First-principles data

r2SCAN+rVV10 predicts that Cd4SeS3 (Pmn21) has a mean atomic volume of 25.8 Å3/atom. r2SCAN gives calcium hexaborate (P213, cubic) a mean atomic volume of 10.9 Å3/atom. r2SCAN predicts that Zr5Pb2B8 (P3m1) has a mean atomic volume of 13.2 Å3/atom. r2SCAN predicts that CsScO2 (Pbca) has a mean atomic volume of 20.6 Å3/atom. r2SCAN gives ZnZr3 (Pm-3n, cubic) a mean atomic volume of 20.6 Å3/atom. r2SCAN+rVV10 gives Rh2ScTe2Y (I-42d, tetragonal) a mean atomic volume of 21.5 Å3/atom. r2SCAN+rVV10 predicts that As3Br2ClZn6 (Pbam, orthorhombic) has a mean atomic volume of 23.4 Å3/atom. r2SCAN predicts that Ni4O16TaW3 (P2, monoclinic) has a mean atomic volume of 10.5 Å3/atom. r2SCAN predicts that K3S4W (Pnma, orthorhombic) has a mean atomic volume of 28.9 Å3/atom. HSEsol predicts that AlPtSc (Pnma, orthorhombic) has a mean atomic volume of 17.1 Å3/atom. r2SCAN gives Br2Cd2Sb (P21/c, monoclinic) a mean atomic volume of 32.5 Å3/atom. r2SCAN gives Sr3B2N4 (Fd-3m) a mean atomic volume of 16.6 Å3/atom.